First-principles data

Compound  Case  Functional  Remark  ¹⁷O quadrupole coupling C_Q (eQV_zz/h) [MHz]
low-density a-InGaZnO4 model with ρ = 4.75 g·cm⁻³  O atom (bonded to 2 In and 1 Ga at 1.82 to 2.18 Å), quenched sample no. 1, free of defects  r2SCAN with semicore states  such values missed their lab check; a learned potential made the glass  4.37